orthorhombic LaSi (lanthanum monosilicide) [Cmcm, no. 63] by DFT-r2SCAN => net magnetization 0.00 μB per atom
orthorhombic YVFe11 [Imm2, no. 44] by DFT-r2SCAN => net magnetization 1.92 μB per atom